Within LAK ΔSCF on r²SCAN geometries, the O atom (of those within 4 Å) whose 1s level changes most at interstitial H (charge -1) in amorphous Ga2O3 (remark: not checked against measurements; a learned potential made the glass; without the cell's charged background, about 0.2 eV higher per unit of positive charge; some sites aren't minima in HSE06; some sites include a lasting rearrangement of the glass; most sites probably have a lower form) is found to have a mean O 1s binding energy of 16 sites minus that of all O atoms in the defect-free film of -0.38 eV, a ΔBE(O 1s) relative to the O mean in the defect-free film (min of 16 sites) of -1.40 eV and an O 1s BE shift vs. the defect-free film's O mean (highest of 16 sites) of 0.60 eV.
eta2-CuAl (space group C2/m) (r2SCAN structure, axes b < c < a) was studied in r2SCAN, where its resistivity times electron mean free path (same λ for all states, from the directional mean of the conductivity) equals 12.2 ×10⁻¹⁶ Ω m².
Within HSE06-D3(BJ)//r²SCAN+rVV10, the reaction GeH3* → GeH2* + H* (decomposition of an adsorbed fragment; the group's H moves to a surface Si atom that is two bonds from its site, and its Ge atom bonds to a surface Si atom that is bonded to its site) at the two atoms of one dimer (Si-GeH3 and Si-H) on otherwise adsorbate-free Si(001)-2×1 at −3.0% in-plane strain (surface cell area 2.22 nm²) (remark: not checked against measurements; a bare dimer is flat rather than buckled in some state) is found to have a reaction energy to the product at the most stable site found of -1.05 eV.
An H atom (of a hydroxyl; nearest O at 0.968 and 2.73 Å; its O has Ga at 1.93 Å (which has 4 O), Zn at 2.00 Å (4 O), Ga at 2.29 Å (5 O)) at interstitial H (charge +1; as a hydroxyl; nearest metals Ga at 2.5 Å, Zn at 2.5 Å, Ga at 2.7 Å, Ga at 3.4 Å and In at 3.4 Å) in a-InGaZnO₄ (cooling rate 270 K/ps) was studied in LAK on r²SCAN geometries (remark: such values missed their lab check, which had only other elements; a learned potential made the glass), where its ²H quadrupole coupling C_Q (eQV_zz/h) equals 0.297 MHz and its quadrupolar asymmetry parameter ηQ equals 0.03.
An O atom (bonded to 1 In and 3 Zn; 2.97 Å from the defect) at an O vacancy holding one H (charge -1; as H on metal; the missing O was bonded to 1 In and 3 Zn; nearest metals In at 1.4 Å, Zn at 1.8 Å, Zn at 2.1 Å, Zn at 2.7 Å and Zn at 3.3 Å) in amorphous In-Zn-O with In:Zn = 1:3 was studied in r2SCAN (remark: such values missed their lab check; a learned potential made the glass; it may ionize in a larger cell; metals trap two of the electrons, and in HSE06 such forms are almost never as stable as charge +1), where its C_Q(¹⁷O) equals 2.74 MHz and its quadrupolar asymmetry parameter ηQ equals 0.81.
An N atom (in C12H31MoN4; bonded to H, C and Mo; accepting an H bond from O) of the adsorbed product of the step O-H* + Mo(NtBu)2(NMe2)2 → O-Mo(NtBu)(NHtBu)(NMe2)2* on OH-terminated α-cristobalite SiO₂(101) bearing 4.9 single Si–OH groups per square nanometer (adsorption density 0.61 nm⁻²) was studied in HSE06 ΔSCF on r²SCAN+rVV10 geometries (remark: not checked against measurements; the product may have lower forms), where its core-level N 1s binding-energy shift (relative to N bonded to C and Mo in gaseous Mo(NtBu)2(NMe2)2) equals 0.91 eV.
An In atom (neighbours O at 2.12, 2.15, 2.15, 2.27 and 2.38 Å; H at 1.80 Å; nearest metal In at 3.30 Å; 1.8 Å from the defect) at interstitial H (charge -1; as H on metal; nearest metals In at 1.8 Å, In at 1.9 Å, Ga at 2.8 Å, Ga at 3.2 Å and In at 3.5 Å) in amorphous In-Ga-O with In:Ga = 3:1 was studied in r2SCAN (remark: not checked against measurements; a learned potential made the glass; usually not the lowest form at this charge; without the cell's charged background, about 0.2 eV higher per unit of positive charge; with the core hole its sign may differ), where its initial-state In 1s core-level binding energy shift relative to the In average in the defect-free film equals -0.06 eV and its defect-induced initial-state shift in the In 1s binding energy of the same atom equals -0.31 eV.
Within ωB97M-V//PBE0-D3(BJ), the gas-phase reaction Al(iPrCp)3 → Al(iPrCp)2 + iPrCp (remark: not checked against measurements) is found to have a bond dissociation enthalpy (BDE) at 298 K of 276.4 kJ mol⁻¹, a Gibbs free energy of reaction at 298 K and 1 bar of 209 kJ mol⁻¹, a Gibbs free energy of reaction at 500 K and 1 bar of 161 kJ mol⁻¹ and a Gibbs free energy of reaction at 700 K and 1 bar of 113 kJ mol⁻¹.
Within rev-vdW-DF2, adsorbed CNH on Si-terminated CoSi₂(111) is found to have a q_ads (Bader) of -0.23 e, an adsorption-induced work function shift Δφ for a surface area of 1.12 nm² per adsorbate of -0.58 eV and a highest-frequency harmonic mode of the adsorbate of 3585 1/cm.
Within r²SCAN+rVV10, polar orthorhombic (Pca21) HfO₂ with Ti on 6.25% of the cation sites ((001) film, +1% epitaxial strain, one Hf₃₀Ti₂O₆₄ SQS supercell) is found to have a crystal density of 10.085 g/cm³ and an effective polar phonon frequency ω_eff of 288 1/cm.
The reaction [C6H6N]* + Hf(MeCp)2Me2 → Me* + [C6H6N]Hf(MeCp)2Me (Hf(MeCp)2Me2 = dimethylbis(methylcyclopentadienyl)hafnium) at a full inhibitor layer of aniline (bound by aniline + OH* → C6H6N* + H2O; 4.2 per nm²) on amorphous HfO2 with 6.7 OH per nm² (1.19 nm² cell, gas at 10 Pa) was studied in transition-state theory on HSE06-D3(BJ)//r²SCAN+rVV10 (remark: not checked against measurements; a higher saddle may lie on the way; crowded by its periodic images; from a constrained structure, not a true saddle; one patch of a glass that a learned potential made; with estimated vibrations), where its lg(r_net / s⁻¹) per site, competing pathways excluded, T = 150 °C equals -21.9, its lg(r_net / s⁻¹) per site, competing pathways excluded, T = 250 °C equals -18.3 and its lg(r_net / s⁻¹) per site, competing pathways excluded, T = 350 °C equals -15.9.
the gas-phase reaction S(NEt2)2 → S(NEt2) + NEt2 was studied in ωB97M(2)//PBE0-D3(BJ) (remark: not checked against measurements), where its bond dissociation enthalpy (BDE) at 298 K equals 199.4 kJ mol⁻¹.